* CdAl2S4 (space group P-42m), on the lattice of MgAl2S4: HSE06+BSE index of refraction n at a wavelength of 589 nm accounting for electron-hole attraction 2.418
* TeS2 (space group C2), +1.2% biaxial strain in the (100) plane: r²SCAN+D3(BJ) lattice constant c 4.962 Å, density 3.899 g/cc, average nearest-neighbor distance ⟨dNN⟩ 2.203 Å, shortest S–neighbor distance in the first coordination shell 2.072 Å, d_max from S to its first coordination shell 2.072 Å, out-of-plane strain ε⊥ for the (100) orientation -1.820 %
* V2Cu3 (space group I4/mmm): WC average DOS within approximately ±0.2 eV of the Fermi level 0.998 states/eV per atom
* Ba2PdGe (space group R3m): DFT (PBEsol) cell volume per atom 37.5 Å^3/atom
* BaCdGa (space group P63/mmc), on the lattice of BaCdSn: DFT (PBEsol) (remark: without LO-TO splitting) highest optical phonon frequency at Γ 125 1/cm
* V2MoFe (space group Fm-3m): HSE06 hybrid DFT Poisson's ratio νH in the Hill approximation 0.282, polycrystalline longitudinal sound velocity 7.103 km/s, isotropic aggregate VS 3.914 km/s, θD from elastic constants 556.5 K
* Mg3ZnSTe3 (space group R3m): DFT (PBEsol) minimum optical phonon frequency ω_min at the Γ point (imaginary modes negative) 54.18 1/cm, ⟨ε∞⟩ 6.058, polarization-averaged long-wavelength refractive index 2.461, Δn (ne − no) -0.038
* paramontroseite VO2 (space group Pnma), (001)-plane biaxial strain: +2%: optPBE-vdW average DOS within approximately ±0.4 eV of the Fermi level 0.584 states/eV per atom, spin polarization near the Fermi level 93.64 %, maximum local spin moment 1.050 Bohr magnetons, strain energy 4.829 meV per atom, half-trace of the in-plane stress tensor (compression negative) 3.750 GPa
* LaNi2Ge (space group R-3m): HSE06 hybrid DFT (remark: doubtful: it includes the strain energy of another functional's geometry) ΔEf -0.60 eV per atom
* Ti2NiB2 (space group Cmmm): SevenNet-0 (machine-learned potential) K0 241 GPa
* B4PAsSb2 (space group I-42m): DFT (PBEsol) minimum optical phonon frequency ω_min at the Γ point (imaginary modes negative) 162.4 1/cm
* Ag3Al5 (space group P2/m): DFT (PBEsol) calculated Eg 0.00 eV
* Sr2PdPtP2 (space group Pc): rev-vdW-DF2 average DOS within approximately ±0.4 eV of the Fermi level 0.432 states/eV per atom
* fluorite-type AuAl2, (111)-plane biaxial strain: -1.5%: HSEsol+SOC average DOS within approximately ±0.2 eV of the Fermi level 0.248 states/eV per atom, ⟨vF⟩ 11.64 10⁵ m/s, strain energy 3.524 meV per atom, half-trace of the in-plane stress tensor (compression negative) -2.671 GPa
* CrGe2 (space group Fmmm): vdW-DF3-opt1 cell volume per atom 13.6 Å^3/atom
* ZrSb2O6F2 (space group P-3m1): r²SCAN+D3(BJ) (remark: doubtful) minimum optical phonon frequency ω_min at the Γ point (imaginary modes negative) 18.50 1/cm